| formula | symmetry | case | functional | result |
|---|---|---|---|---|
| In3Te2 | R-3m | - | r2SCAN+rVV10 | bulk modulus 37 GPa |
| tetragonal PaV2Si2C | P4/mmm, No. 123 | - | DFT (PBEsol) | volume 14.0 Å³ per atom |
| alpha-zirconium | - | dilute Cu solute | r2SCAN meta-GGA | heat of solution of Cu 0.54 eV; heat of solution of Cu at saturation 0.92 eV; change of volume by one atom of Cu -13.2 Å³; excess of the heat at saturation over that from the element 0.38 eV |
| PbLu5Y6O18 | Pm | temperature: 1600 | PET-MAD, by heating in classical dynamics | temperature of its mean structure's first change of symmetry in dynamics under a universal potential 250 K |
| tetragonal Ba3Ge2Si2Se | I4cm, No. 108 | - | r2SCAN meta-GGA | shear modulus 22 GPa; Young's modulus 56 GPa |
| trigonal ScTa2C3 | P-3m1, No. 164 | - | r2SCAN meta-GGA | shear modulus 210 GPa; Young's modulus 501 GPa |
| half-Heusler titanium cobalt antimonide | - | (110) surface plane, spin-restricted | r2SCAN+rVV10 | ionization potential 4.48 eV |
| Ti2VC3 | P63/mmc | - | DFT (PBEsol) | shear modulus 160 GPa; Young's modulus 404 GPa |
| tetragonal Cs3TiF7 | P4/mbm, No. 127 | - | HSE06 hybrid DFT | calculated least direct gap 5.14 eV |
| orthorhombic La3ScNi3Pt | Pmm2, No. 25 | - | r2SCAN meta-GGA | formation energy -0.52 eV per atom |
| orthorhombic zinc hydroxyfluoride | Pnma, No. 62 | - | HSE06 hybrid DFT | calculated least direct gap 4.77 eV; density 4.39 g/cm³; energy above competing phases 24 meV/atom |
| hexagonal ordered Ge0.5Si0.5Te | P6_3mc, No. 186 | - | HSE06 hybrid DFT | calculated band gap 0.00 eV |